Calculated properties

When tellurium replacing phosphorus in Al2PAs (#156) (doped at 1 in 9, biaxially strained by +1.2% in the (0001) plane) is calculated with DFT-PBE, the lattice constant a is 4.011 Å, the lattice constant c is 6.513 Å, the mean distance from the doped site to its 4 nearest neighbours is 2.708 Å and the change in volume per atom is 0.407 %. When MgSiAs2 (magnesium silicon arsenide) (#33) is calculated with DFT-PBE, the lattice constant a is 6.921 Å, the lattice constant b is 8.381 Å, the lattice constant c is 6.668 Å, the density is 3.472 g/cm³, the mean distance to the nearest neighbour is 2.434 Å and the shortest distance between two atoms is 2.366 Å.